Formula & Case & Method & Remark & Mean cation Bader charge in cation plane 7 [e] & Mean cation Bader charge in cation plane 8 [e] & Mean cation Bader charge in cation plane 9 [e] & Mean cation Bader charge in cation plane 10 [e] & Mean cation Bader charge in cation plane 11 [e] & Mean cation Bader charge in cation plane 12 [e] \\
\hline
a shorted capacitor of tetragonal (P4mm) PbZr0.5Ti0.5O3 (001) between Cr(001) electrodes & 16 cation planes thick, ending in (Zr,Ti)O2 below and PbO above, ordered alloy, bcc Cr strained to fit the film, abrupt single-domain model, polarized away from the top interface, planes counted from the interface that the polarization points away from & r2SCAN+rVV10 & not checked against measurements & 1.40 & 2.46 & 1.40 & 2.46 & 1.40 & 2.46 \\